Simulation summary

Ru(EtCp)2 adsorbed on bare θ-TaN(0001), ending in Ta, not dissociated, surface concentration 1.12E14 cm-2 / rev-vdW-DF2 (remark: partly dissociated, with a bond stretched by over 18%; the surface is metastable, as it has a lower form; at best metastable, as a reacted form is lower in r2SCAN+rVV10) / shortest bond length between an Ru atom of the adsorbate and an Ta atom of the surface 2.67 angstrom